Q: What does WC give for a neutral vacancy on the nitrogen sublattice (VN) (3-fold site) in AlB4N5 [I-4, tetragonal] (30-atom cell)?
A: The calculated widest gap near the Fermi level is 2.208 eV and the calculated gap between filled and empty levels is 0.570 eV.

Q: What does r²SCAN give for the (010) surface of Sr2MgPt2Sn3 [Cm] (6.6 Å film)?
A: The density of states within about 0.2 eV of the Fermi level is 0.407 states/eV per atom.

Task: estimate the r²SCAN result for an iridium-for-silicon substitution (IrSi) in cubic perovskite strontium metasilicate (1 in 8).
Answer: net spin moment of the cell 1 μB

Task: estimate the PET-OMAD-S (machine-learned potential) result for Ag substituting for In (next to 12 Cu, 3 Hf and 1 In) in HfCu8In3 [Cm] (1 in 9).
Answer: substitution energy -0.1 eV

Task: estimate the r²SCAN result for the (110) face of Ti3MoNi2 [P4/mmm, tetragonal] (8.7 Å film).
Answer: mean distance to the nearest neighbour 2.487 Å, distance between the film's outermost nuclei 6.619 Å and shortest distance between two atoms 2.408 Å

Task: estimate the rev-vdW-DF2 result for a selenium-for-bromine substitution (SeBr) in AcHBrI [R3m, rhombohedral] (1 in 7).
Answer: net spin moment of the cell 0.999 μB and largest spin moment on one atom 0.375 μB

Q: What does GGA-PBEsol give for a cadmium-for-silicon substitution (CdSi) (6-fold site) in BaSi4O9 [P-6c2, hexagonal] (1 in 8)?
A: The net spin moment of the cell is 2 μB and the largest spin moment on one atom is 0.218 μB.

Q: What does GGA-PBEsol give for W substituting for Sb in SnSb2Te4 [R-3m] (1 in 8)?
A: The calculated gap between filled and empty levels is 0.099 eV.